NbTiBiO6 in P1, no. 1 (at 300 K) was studied in DFT (r2SCAN), where its a-axis lattice thermal conductivity of a single 100 nm grain equals 1.7 W/(m K), its phonon thermal conductivity in the b direction inside one 100 nm grain equals 1.6 W/(m K) and its lattice thermal conductivity along the c axis within a single 100 nm grain equals 2.2 W/(m K).
Within DFT (r2SCAN), CaGeB2O6 in R-3, no. 148 (at 300 K) is found to have an a-axis lattice thermal conductivity of a single 100 nm grain of 10 W/(m K), a phonon thermal conductivity in the b direction inside one 100 nm grain of 10 W/(m K) and a lattice thermal conductivity along the c axis within a single 100 nm grain of 4.8 W/(m K).
Mg2GaO5B in Pbam, no. 55 (at 300 K) was studied in DFT (r2SCAN), where its a-axis lattice thermal conductivity of a single 100 nm grain equals 5.3 W/(m K), its phonon thermal conductivity in the b direction inside one 100 nm grain equals 5.0 W/(m K) and its lattice thermal conductivity along the c axis within a single 100 nm grain equals 14 W/(m K).
CaB2C2 in I4/mcm, no. 140 (at 600 K) was studied in DFT (r2SCAN), where its a-axis lattice thermal conductivity of a single 100 nm grain equals 23 W/(m K), its phonon thermal conductivity in the b direction inside one 100 nm grain equals 23 W/(m K) and its lattice thermal conductivity along the c axis within a single 100 nm grain equals 5.0 W/(m K).
Within DFT (r2SCAN), Sc2BaS4 in Cmcm, no. 63 (at 600 K) is found to have an a-axis lattice thermal conductivity of a single 100 nm grain of 1.7 W/(m K), a phonon thermal conductivity in the b direction inside one 100 nm grain of 0.90 W/(m K) and a lattice thermal conductivity along the c axis within a single 100 nm grain of 1.3 W/(m K).
Within DFT (r2SCAN), BaMnPF in P4/nmm (at 600 K) is found to have an a-axis lattice thermal conductivity of a single 100 nm grain of 3.0 W/(m K), a phonon thermal conductivity in the b direction inside one 100 nm grain of 3.0 W/(m K) and a lattice thermal conductivity along the c axis within a single 100 nm grain of 1.3 W/(m K).
ZnDyCsSe3 in Cmcm, no. 63 (at 600 K) was studied in r2SCAN+rVV10, where its a-axis lattice thermal conductivity of a single 100 nm grain equals 1.1 W/(m K), its phonon thermal conductivity in the b direction inside one 100 nm grain equals 0.30 W/(m K) and its lattice thermal conductivity along the c axis within a single 100 nm grain equals 0.66 W/(m K).
Within DFT (r2SCAN), CuRu2P4O14 in P-1, no. 2 (at 600 K) is found to have an a-axis lattice thermal conductivity of a single 100 nm grain of 2.1 W/(m K), a phonon thermal conductivity in the b direction inside one 100 nm grain of 2.1 W/(m K) and a lattice thermal conductivity along the c axis within a single 100 nm grain of 1.6 W/(m K).
MoWSe3S in P3m1, no. 156 (at 600 K) was studied in r2SCAN+rVV10, where its a-axis lattice thermal conductivity of a single 100 nm grain equals 18 W/(m K), its phonon thermal conductivity in the b direction inside one 100 nm grain equals 18 W/(m K) and its lattice thermal conductivity along the c axis within a single 100 nm grain equals 0.30 W/(m K).
CdCl2-type NiI2 (at 600 K) was studied in r2SCAN+U+rVV10, where its a-axis lattice thermal conductivity of a single 100 nm grain equals 2.5 W/(m K), its phonon thermal conductivity in the b direction inside one 100 nm grain equals 2.5 W/(m K) and its lattice thermal conductivity along the c axis within a single 100 nm grain equals 0.28 W/(m K).
Within DFT (r2SCAN), MgTiSiO5 in Cc (at 300 K) is found to have an a-axis lattice thermal conductivity of a single 100 nm grain of 3.0 W/(m K), a phonon thermal conductivity in the b direction inside one 100 nm grain of 3.8 W/(m K) and a lattice thermal conductivity along the c axis within a single 100 nm grain of 3.1 W/(m K).
Within r2SCAN+U, MgZnNiF6 in P-31c (at 300 K) is found to have an a-axis lattice thermal conductivity of a single 100 nm grain of 4.8 W/(m K), a phonon thermal conductivity in the b direction inside one 100 nm grain of 4.8 W/(m K) and a lattice thermal conductivity along the c axis within a single 100 nm grain of 4.4 W/(m K).
Within r2SCAN+rVV10, PdSe2 in P21/c, no. 14 (at 300 K) is found to have an a-axis lattice thermal conductivity of a single 100 nm grain of 2.5 W/(m K), a phonon thermal conductivity in the b direction inside one 100 nm grain of 7.3 W/(m K) and a lattice thermal conductivity along the c axis within a single 100 nm grain of 11 W/(m K).
Within DFT (r2SCAN), PrSr2SbO6 in P21/c, no. 14 (at 300 K) is found to have an a-axis lattice thermal conductivity of a single 100 nm grain of 1.9 W/(m K), a phonon thermal conductivity in the b direction inside one 100 nm grain of 1.9 W/(m K) and a lattice thermal conductivity along the c axis within a single 100 nm grain of 1.8 W/(m K).
Zn2MgS3 in Cmc21, no. 36 (at 600 K) was studied in DFT (r2SCAN), where its a-axis lattice thermal conductivity of a single 100 nm grain equals 3.2 W/(m K), its phonon thermal conductivity in the b direction inside one 100 nm grain equals 3.5 W/(m K) and its lattice thermal conductivity along the c axis within a single 100 nm grain equals 4.0 W/(m K).
Within DFT (r2SCAN), BiGaPt2Zr2 in I-42d, no. 122 (at 600 K) is found to have an a-axis lattice thermal conductivity of a single 100 nm grain of 2.8 W/(m K), a phonon thermal conductivity in the b direction inside one 100 nm grain of 2.8 W/(m K) and a lattice thermal conductivity along the c axis within a single 100 nm grain of 2.5 W/(m K).